PBEsol predicts that Si2GeC in P-4m2 (remark: doubtful: the cell and its end members may not have kept one structure) has an alloy formation enthalpy from the F-43m parent compounds SiC and SiGe of 408.5 meV per atom.